First-principles data

amorphous InGaZnO4 of low density (5.53 g/cm³), Zn atom (bonded to 4 O; 3.62 Å from the defect) at an O vacancy (charge 0; the missing O was bonded to 2 In and 1 Ga; nearest metals Ga at 1.2 Å, In at 1.8 Å, In at 2.6 Å, Ga at 3.3 Å and Zn at 3.6 Å) / HSE06 on r2SCAN geometries (remark: such values missed their lab check; a learned potential made the glass) / electric quadrupole interaction constant C_Q(⁶⁷Zn) 20.3 MHz
amorphous In-Ga-Zn oxide (In:Ga:Zn = 1:1:4), Zn atom (bonded to 4 O; 3.34 Å from the defect) at an O vacancy (charge 0; the missing O was bonded to 4 Zn; nearest metals Zn at 1.5 Å, Zn at 1.8 Å, Zn at 1.9 Å, Zn at 3.2 Å and Zn at 3.3 Å) / HSE06 on r2SCAN geometries (remark: such values missed their lab check; a learned potential made the glass) / electric quadrupole interaction constant C_Q(⁶⁷Zn) -35.9 MHz
In-Ga-Zn oxide (amorphous, 2:1:1 metal atomic ratio), Zn atom (bonded to 4 O; 2.30 Å from the defect) at interstitial H (charge -1; as H on metal; nearest metals In at 1.8 Å, Zn at 1.9 Å, Zn at 1.9 Å, Zn at 2.3 Å and Ga at 3.2 Å) / LAK on r2SCAN geometries (remark: such values missed their lab check; a learned potential made the glass; usually not the lowest form at this charge) / electric quadrupole interaction constant C_Q(⁶⁷Zn) 15.4 MHz
amorphous indium zinc oxide with an atomic In:Zn ratio of 1:3, Zn atom (bonded to 4 O; 3.45 Å from the defect) at an O vacancy (charge 0; the missing O was bonded to 1 In and 3 Zn; nearest metals Zn at 1.8 Å, Zn at 1.8 Å, Zn at 1.8 Å, In at 2.2 Å and Zn at 3.1 Å) / HSE06 on r2SCAN geometries (remark: such values missed their lab check; a learned potential made the glass; includes a lasting rearrangement of the glass) / electric quadrupole interaction constant C_Q(⁶⁷Zn) -14.4 MHz
amorphous indium zinc oxide with an atomic In:Zn ratio of 1:5, Zn atom (bonded to 4 O; 3.73 Å from the defect) at an O vacancy (charge +2; the missing O was bonded to 4 Zn; nearest metals Zn at 2.1 Å, Zn at 2.5 Å, Zn at 2.6 Å, Zn at 2.7 Å and Zn at 3.7 Å) / LAK on r2SCAN geometries (remark: such values missed their lab check; a learned potential made the glass; includes a lasting rearrangement of the glass) / electric quadrupole interaction constant C_Q(⁶⁷Zn) 22.3 MHz
amorphous In-Ga-Zn oxide (In:Ga:Zn = 4:2:3), Zn atom (bonded to 4 O; 4.00 Å from the defect) at an O vacancy holding one H (charge -1; as H on metal; the missing O was bonded to 3 In and 1 Zn; nearest metals In at 1.9 Å, In at 2.2 Å, In at 2.2 Å, In at 2.4 Å and Zn at 2.9 Å) / DFT-r2SCAN (remark: such values missed their lab check; a learned potential made the glass; it may ionize in a larger cell; metals trap two of the electrons, and in HSE06 such forms are almost never as stable as charge +1; the sign means little, as η is near 1) / electric quadrupole interaction constant C_Q(⁶⁷Zn) -17.8 MHz / η (EFG) 0.93
In-Ga-Zn oxide (amorphous, 1:1:2 metal atomic ratio), Zn atom (bonded to 4 O; to 5 O without the defect; 2.54 Å from the defect) at interstitial H (charge -1; as a hydroxyl; nearest metals Zn at 2.5 Å, Zn at 2.5 Å, Zn at 2.6 Å, Ga at 2.7 Å and In at 2.8 Å) / DFT-r2SCAN (remark: such values missed their lab check; a learned potential made the glass; metals trap two of the electrons, and in HSE06 such forms are almost never as stable as charge +1; includes a lasting rearrangement of the glass; the sign means little, as η is near 1) / electric quadrupole interaction constant C_Q(⁶⁷Zn) -18.4 MHz / η (EFG) 0.91
amorphous In-Ga-Zn oxide (In:Ga:Zn = 1:3:6), Zn atom (bonded to 5 O; 3.56 Å from the defect) at an O vacancy holding one H (charge +1; as H on metal; the missing O was bonded to 1 In, 1 Ga and 2 Zn; nearest metals Ga at 1.9 Å, Zn at 2.0 Å, Zn at 2.4 Å, In at 2.8 Å and Zn at 3.6 Å) / DFT-r2SCAN (remark: such values missed their lab check; a learned potential made the glass) / electric quadrupole interaction constant C_Q(⁶⁷Zn) -13.8 MHz / η (EFG) 0.64
amorphous In-Ga-Zn oxide (In:Ga:Zn = 2:2:1), Zn atom (bonded to 4 O at 1.87 to 2.12 Å), defect-free, quenched sample 7 / HSE06 on r2SCAN geometries (remark: such values missed their lab check; a learned potential made the glass) / electric quadrupole interaction constant C_Q(⁶⁷Zn) 28.9 MHz
In-Ga-Zn oxide (amorphous, 1:4:1 metal atomic ratio), Zn atom (bonded to 4 O at 1.92 to 2.46 Å), quenched sample no. 1, free of defects / HSE06 on r2SCAN geometries (remark: such values missed their lab check; a learned potential made the glass; the sign means little, as η is near 1) / electric quadrupole interaction constant C_Q(⁶⁷Zn) -35.6 MHz
amorphous gallium zinc oxide with an atomic Ga:Zn ratio of 1:5, Zn atom (bonded to 4 O; 2.81 Å from the defect) at interstitial H (charge +1; as a hydroxyl; nearest metals Zn at 2.4 Å, Zn at 2.4 Å, Zn at 2.6 Å, Zn at 2.8 Å and Zn at 2.8 Å) / DFT-r2SCAN (remark: such values missed their lab check; a learned potential made the glass; includes a lasting rearrangement of the glass) / electric quadrupole interaction constant C_Q(⁶⁷Zn) -22.4 MHz / η (EFG) 0.27
In-Ga-Zn oxide (amorphous, 1:3:2 metal atomic ratio), Zn atom (bonded to 4 O; 3.97 Å from the defect) at an O vacancy holding two H (charge +2; as one H on metal and a hydroxyl; the missing O was bonded to 1 Ga and 3 Zn; nearest metals Ga at 1.7 Å, Zn at 2.1 Å, Zn at 2.2 Å, Zn at 2.7 Å and Ga at 3.0 Å) / LAK on r2SCAN geometries (remark: such values missed their lab check; a learned potential made the glass; includes a lasting rearrangement of the glass) / electric quadrupole interaction constant C_Q(⁶⁷Zn) -27.3 MHz
amorphous gallium zinc oxide with an atomic Ga:Zn ratio of 1:2, Zn atom (bonded to 4 O at 1.93 to 2.18 Å), quenched sample no. 2, free of defects / r2SCAN with semicore states (remark: such values missed their lab check; a learned potential made the glass) / electric quadrupole interaction constant C_Q(⁶⁷Zn) 25.4 MHz
amorphous In-Ga-Zn oxide (In:Ga:Zn = 5:1:3), Zn atom (bonded to 4 O; 3.59 Å from the defect) at an O vacancy (charge 0; the missing O was bonded to 2 In, 1 Ga and 1 Zn; nearest metals In at 1.6 Å, In at 2.0 Å, Zn at 2.5 Å, Ga at 2.8 Å and Zn at 3.6 Å) / DFT-r2SCAN (remark: such values missed their lab check; a learned potential made the glass) / electric quadrupole interaction constant C_Q(⁶⁷Zn) 13.9 MHz / η (EFG) 0.74